DFT results

double perovskite NaLa2TaO6; vdW-DF3-opt1; theoretical direct gap E_g,dir: 4.259 eV
Ca1 S2 Sn1 (Imma); mBEEF (remark: doubtful: it includes the strain energy of another functional's geometry); energy relative to the P4/mmm ordering: 24.60 meV per atom